CsGeO₆Cl (space group P312) | DFT (PBEsol) (remark: doubtful: two programs disagree under PBEsol; without LO-TO splitting) | highest-frequency Γ mode without LO–TO splitting 782 cm-1
V₄Mn₅ (space group I4/mmm) | PET-OMat-S (machine-learned potential) (remark: without LO-TO splitting) | highest-frequency Γ mode without LO–TO splitting 363 cm-1
Pd₇Al (space group Fm3̄m) | GFN1-xTB (tight binding) (remark: without LO-TO splitting) | highest-frequency Γ mode without LO–TO splitting 212 cm-1
Mn₂Mo₃Pt₂Ni₃ (space group P4/mmm) | PET-OMat-S (machine-learned potential) (remark: without LO-TO splitting) | highest-frequency Γ mode without LO–TO splitting 242 cm-1
C₄H₁₂F₄O₂Se₂Sn₂ (space group P1̄) | r2SCAN+D3(BJ) (remark: without LO-TO splitting) | highest-frequency Γ mode without LO–TO splitting 3174 cm-1
BaZrN₂ (space group R3̄m) | SevenNet-0 (machine-learned potential) (remark: without LO-TO splitting) | highest-frequency Γ mode without LO–TO splitting 604 cm-1
SrFeAl₂ (space group Cmcm) | DFT (PBEsol) (remark: not the ground state; without LO-TO splitting) | highest-frequency Γ mode without LO–TO splitting 327 cm-1
Mn₂Co₃Si (space group P6₃/mmc) | DFT (PBEsol) (remark: without LO-TO splitting) | highest-frequency Γ mode without LO–TO splitting 488 cm-1